Computed values

When B2 MgLa [Pm-3m] is calculated with DFT-PBEsol, the elastic tensor component C44 is 39.20 GPa, the polycrystalline Poisson's ratio ν (Hill average) is 0.254, the vL (polycrystal) is 3.815 km/s, the isotropic aggregate VS is 2.191 km/s and the θD from the mean sound velocity is 233.7 K.

When monoclinic HgZn₂O₃ [C2] is calculated with LAK, the calculated VBM–CBM gap is 0.00 eV.